With optB88-vdW, we obtain for NbVPd2 in P4/mmm, No. 123 a N(E) within ~0.2 eV of EF of 0.950 states/eV per atom. Calculations on Al2B5N6P in R3m with r2SCAN meta-GGA (remark: without LO-TO splitting) yield a highest optical phonon frequency at Γ of 1201 cm-1. Calculations on BaCaGa4O8 in Imm2, No. 44 (pressurized to 15 GPa) with HSE06 hybrid DFT yield a theoretical Eg of 5.2 eV. With DFT-LDA, we obtain for Ba2CuAg in R3m, No. 160 an E_form of -0.1 eV per atom. Calculations on Ti3Ru2Ga in P4/mmm with vdW-DF-cx yield a cell volume per atom of 15 Å³/atom. Calculations on CaVO2 in R-3m with DFT (PBEsol) (remark: not the ground state) yield a theoretical Eg of 0.0 eV. Calculations on LaCo2SiAs in I4mm with DFT-LDA yield a N(E) within ~0.2 eV of EF of 0.711 states/eV per atom, a spin polarisation near the Fermi level of 12.14 % and a maximum spin magnetic moment on a single atom of 0.614 Bohr magnetons. With SevenNet-l3i5 (machine-learned potential), we obtain for TiTa2NbC4 in P4/mmm, No. 123 a B0 of 299 GPa. Calculations on LaScO3 in P21/m with DFT (PBEsol) (remark: without LO-TO splitting) yield a highest optical phonon frequency at Γ of 601 cm-1. Calculations on NbSbP2O10 in P4mm, No. 99 (+0.8% isotropic strain within the (001) plane) with r2SCAN meta-GGA yield a strain along the (001) plane normal of -0.378 %. Calculations on SrAuGa3 in I4mm, No. 107 with SevenNet-l3i5 (machine-learned potential) yield a cell volume per atom of 22 Å³/atom. Calculations on In2CS in I-42d, No. 122 with r2SCAN meta-GGA yield a wavenumber of the lowest-lying optical phonon at the Brillouin zone centre (negative if imaginary) of 73.31 cm-1. With DFT (PBEsol), we obtain for ScAlN2 in P3m1, No. 156 a wavenumber of the lowest-lying optical phonon at the Brillouin zone centre (negative if imaginary) of 207.2 cm-1, a direction-averaged lattice contribution to the thermal conductivity at 300 K of 69.27 W/m-K, a lattice thermal conductivity perpendicular to the c axis at 300 K of 74.83 W/m-K, a κL along the c axis at 300 K of 58.14 W/m-K and a directionally averaged lattice thermal conductivity at 300 K without isotope scattering of 69.30 W/m-K. With DFT (PBEsol), we obtain for Mg2ZrLi in P4/mmm, No. 123 a cell volume per atom of 21 Å³/atom. With EAM (force field), we obtain for AuAl in P6/mmm, No. 191 (remark: without LO-TO splitting) a highest optical phonon frequency at Γ of 263 cm-1. Calculations on Bi2Te2SeS in P-1, No. 2 (at the lattice parameters of Sb2Te2SeS) with rev-vdW-DF2 yield a N(E) within ~0.4 eV of EF of 0.494 states/eV per atom.